| formula | case | functional | remark | ⁷¹Ga C_Q [MHz] |
|---|---|---|---|---|
| amorphous InGaZnO4 of low density (5.53 g/cm³) | Ga atom (bonded to 5 O; 3.72 Å from the defect) at an O vacancy (charge 0; the missing O was bonded to 1 In and 2 Ga; nearest metals Ga at 1.6 Å, In at 1.7 Å, Ga at 2.5 Å, Zn at 3.0 Å and Ga at 3.5 Å) | LAK on r2SCAN geometries | such values missed their lab check; a learned potential made the glass | -19.0 |